Simulation summary

compound & space group & system & method & remark & result \\
\hline
MgZrSi2O7 & C2 & neutral Si vacancy, 33-atom cell & WC & - & cell spin magnetic moment 4 Bohr magnetons; largest single-site spin moment (m_max) 0.512 Bohr magnetons \\
InGa3TeS3 & P3m1, trigonal & Zn-for-Ga substitution (site 1 of 3), 1 in 12 & r2SCAN+D3(BJ) & doubtful & cell spin magnetic moment 0.317 Bohr magnetons; largest single-site spin moment (m_max) 0.029 Bohr magnetons \\
K2WO3S & P-1, triclinic & P-for-S substitution, 1 in 4 & WC & - & cell spin magnetic moment 1 Bohr magnetons; largest single-site spin moment (m_max) 0.652 Bohr magnetons \\
Cs2RbAlCl6 & Fm-3m & neutral Cl interstitial, 30-atom cell & r2SCAN+rVV10 & - & cell spin magnetic moment 1 Bohr magnetons; largest single-site spin moment (m_max) 0.541 Bohr magnetons \\
BaGa2O4 & Ama2, orthorhombic & neutral vacant Ba site, 42-atom cell & r2SCAN meta-GGA & - & cell spin magnetic moment 2 Bohr magnetons; largest single-site spin moment (m_max) 0.611 Bohr magnetons \\
Hf2Sn2S7Se & P3m1 & In substituting for Sn (next to 6 S), 1 in 6 & DFT-LDA & doubtful: the moment doesn't fit the electron count, so bands are partly filled on this k-mesh & cell spin magnetic moment 0.823 Bohr magnetons; largest single-site spin moment (m_max) 0.072 Bohr magnetons \\
MnZnSnSe4 & Imma, orthorhombic & neutral Se self-interstitial, 28-atom cell & HISS & - & cell spin magnetic moment 19.75 Bohr magnetons; largest single-site spin moment (m_max) 4.586 Bohr magnetons \\
chalcopyrite AgInS2 & - & Rh-for-In substitution, 1 in 8 & DFT-LDA & doubtful: the moment doesn't fit the electron count, so bands are partly filled on this k-mesh & cell spin magnetic moment 0.815 Bohr magnetons; largest single-site spin moment (m_max) 0.397 Bohr magnetons \\
Ca3AsP2 & P-62m, hexagonal & Si-for-As substitution, 1 in 6 & SCAN+rVV10 & doubtful: the moment doesn't fit the electron count, so bands are partly filled on this k-mesh & cell spin magnetic moment 0.500 Bohr magnetons; largest single-site spin moment (m_max) 0.074 Bohr magnetons \\
Ba3MnSn2O9 & P-3m1, trigonal & Bi-for-Sn substitution, 1 in 4 & GGA-PBEsol & - & cell spin magnetic moment 6.92 Bohr magnetons; largest single-site spin moment (m_max) 2.741 Bohr magnetons \\
Mg3In2SnO8 & Cm & neutral Mg-on-In antisite (site 1 of 2), 28-atom cell & GGA-PBEsol & - & cell spin magnetic moment 1 Bohr magnetons; largest single-site spin moment (m_max) 0.156 Bohr magnetons \\
PtS2O8 & C2/m, monoclinic & Al-for-Pt substitution, 1 in 4 & rVV10 & - & cell spin magnetic moment 0.996 Bohr magnetons; largest single-site spin moment (m_max) 0.197 Bohr magnetons \\
Mg2ScSbO6 & R3 & neutral Mg vacancy (site 2 of 2), 40-atom cell & r2SCAN meta-GGA & - & cell spin magnetic moment 2 Bohr magnetons; largest single-site spin moment (m_max) 0.310 Bohr magnetons \\
tetragonal SrTiO3 & I4/mcm & Br substituting for O (6-fold site), 1 in 24 & BLYP+U & doubtful & cell spin magnetic moment 0.265 Bohr magnetons; largest single-site spin moment (m_max) 0.045 Bohr magnetons \\
kyanite (Al2SiO5) & - & Pt-for-Al substitution (site 4 of 4), 1 in 8 & PBEsol+SOC & - & cell spin magnetic moment 0.985 Bohr magnetons; largest single-site spin moment (m_max) 0.597 Bohr magnetons; maximum on-site orbital magnetic moment (absolute value) 0.241 Bohr magnetons \\
CuSbSe & P2_13, cubic & Mn-for-Cu substitution, 25% Mn & HISS & - & cell spin magnetic moment 2.511 Bohr magnetons; largest single-site spin moment (m_max) 3.658 Bohr magnetons \\
Ca2LaTaO6 & R-3, rhombohedral & Mo-for-Ta substitution, 1 in 7 & GGA-PBEsol & - & cell spin magnetic moment 1 Bohr magnetons; largest single-site spin moment (m_max) 0.515 Bohr magnetons \\
Ti3FeAl3Si2 & P31m, trigonal & neutral antisite Fe on the Ti sublattice, 27-atom cell & GGA-PBEsol & doubtful & cell spin magnetic moment 1.367 Bohr magnetons \\
Cs2MnCl6 & Fm-3m & neutral Cl vacancy, 36-atom cell & r2SCAN meta-GGA & - & cell spin magnetic moment 13 Bohr magnetons; largest single-site spin moment (m_max) 3.680 Bohr magnetons \\
FeSi2 & Cmce, orthorhombic & Be-for-Si substitution (site 1 of 2), 6.25% Be & optB88-vdW & doubtful: the moment doesn't fit the electron count, so bands are partly filled on this k-mesh & cell spin magnetic moment 1.715 Bohr magnetons; largest single-site spin moment (m_max) 0.553 Bohr magnetons \\
reidite (ZrSiO4) & I41/a & In substituting for Si, 1 in 10 & r2SCAN meta-GGA & - & cell spin magnetic moment 1 Bohr magnetons; largest single-site spin moment (m_max) 0.085 Bohr magnetons \\
MgCdZn8Te10 & P1 & neutral Zn vacancy (site 2 of 8), 40-atom cell & DD-r2SCANH & doubtful & cell spin magnetic moment 0.500 Bohr magnetons; largest single-site spin moment (m_max) 0.194 Bohr magnetons \\
beta-NaFeO2-type MgSiN2 & - & Rh-for-Mg substitution, 1 in 8 & r2SCAN meta-GGA & - & cell spin magnetic moment 1 Bohr magnetons; largest single-site spin moment (m_max) 0.616 Bohr magnetons \\
Sr4N2HBr & R-3m, rhombohedral & neutral vacant Sr site (3-fold site), 32-atom cell & r2SCAN meta-GGA & - & cell spin magnetic moment 2 Bohr magnetons; largest single-site spin moment (m_max) 0.618 Bohr magnetons \\
Ba4Nb2O9 & P6_3/m, hexagonal & Sn-for-Nb substitution, 1 in 4 & GGA-PBEsol & - & cell spin magnetic moment 1 Bohr magnetons; largest single-site spin moment (m_max) 0.182 Bohr magnetons \\
hexagonal perovskite Ba5Nb4O15 & - & P-for-O substitution (site 3 of 3), 1 in 15 & DD-r2SCANH & doubtful & cell spin magnetic moment 0.500 Bohr magnetons; largest single-site spin moment (m_max) 0.203 Bohr magnetons \\
PbZr3O7 & P2_1/m, monoclinic & P-for-O substitution (site 6 of 7), 1 in 28 & DFT-LDA & - & cell spin magnetic moment 1 Bohr magnetons; largest single-site spin moment (m_max) 0.558 Bohr magnetons \\
Mg5Zn3O8 & I4/mmm & Al substituting for Mg (site 2 of 2), 1 in 10 & PBEsol+SOC & doubtful & cell spin magnetic moment 0.214 Bohr magnetons; largest single-site spin moment (m_max) 0.046 Bohr magnetons \\
beta-InSe & - & Ir-for-Se substitution, 1 in 16 & rVV10 & doubtful & cell spin magnetic moment 0.302 Bohr magnetons; largest single-site spin moment (m_max) 0.064 Bohr magnetons \\
CuAu-I-type PtMn & - & Ir-for-Pt substitution, 1 in 16 & GGA-PBEsol & - & cell spin magnetic moment 0.000 Bohr magnetons \\
4H-SnS2 & - & Li-for-Sn substitution, 1 in 8 & vdW-DF & - & cell spin magnetic moment 2.955 Bohr magnetons; largest single-site spin moment (m_max) 0.433 Bohr magnetons \\
Na2LiIrCl6 & R3, rhombohedral & Cd-for-Na substitution (site 1 of 2), 1 in 8 & DFT-LDA & - & cell spin magnetic moment 0.997 Bohr magnetons; largest single-site spin moment (m_max) 0.173 Bohr magnetons \\